Simulation summary

## β-Si3N4(0001) (NH2: 6.0 nm⁻², NH: 6.0 nm⁻²), band of the scissor of NH2 bonded to Si (one mode per cell) at the reacting site before the step N-HfCl2(NH2)* + NH3 → N-HfCl(NH2)2* + HCl (earlier: HfCl4 binds at N-H and loses Cl as HCl, then NH3 replaces the grafted group's Cl with NH2, releasing HCl), 1.5 nm² cell
PBEsol results
remark: not checked against measurements; rough, from few k-points
IIR per cell (in-plane, x + y): 14 km/mol

## a-SiO2 surface at a coverage of 4.1 OH/nm², band of the bend of OH bonded to Si (mixed with the motion of the slab's own bonds; the higher in wavenumber of 2 such; one mode per cell) at the reacting site before the step O-H* + SiHCl3 → O-SiHCl2* + HCl, 1.5 nm² cell
r2SCAN+rVV10 results
remark: not checked against measurements; one small patch, and a learned potential made the glass; less sure, as it couples to atoms that were held
IR intensity per cell from the dynamic dipole normal to the surface: 79 km/mol

## Si(001)-2×1 surface without adsorbates, band of the bend of H bonded to Si and Sn (the higher in wavenumber of 2 such; one mode per cell) at the reacting site after the step SnH4(g) → SnH3* + H* (at neighbouring atoms of two dimers in one row (bare Si and bare Ge)), 2.4 nm² cell
PBEsol results
remark: not checked against measurements; the product may have lower forms; rough, from few k-points
IIR per cell (in-plane, x + y): 35 km/mol

## a-InGaZnO4 surface at a coverage of 6.9 OH/nm², band of the Si-O stretch of OH bonded to Ga and Si (one mode per cell) at the reacting site after the step O-SiH2(NHtBu)* + H2O → O-SiH2(OH)* + tBuNH2 (earlier: SiH2(NHtBu)2 binds at O-H and loses NHtBu as tBuNH2), 1.2 nm² cell
PBEsol results
remark: not checked against measurements; one small patch, and a learned potential made the glass; the product may have lower forms; rough, from few k-points
IIR per cell (in-plane, x + y): 43 km/mol

## H-terminated Ge(110) (apart from the reaction site), band of the wag of SiH2 bonded to C and Ge (mixed with the rock of CH3 bonded to Si; Si-C stretch of CH3 bonded to Si; one mode per cell) at the reacting site after the step SiH3CH3(g) → SiH2CH3* + H* (at two bonded surface atoms (bare Ge and bare Ge)), 1.4 nm² cell
r2SCAN+rVV10 results
remark: not checked against measurements; the product may have lower forms
IR intensity per cell from the dynamic dipole normal to the surface: 7.0 km/mol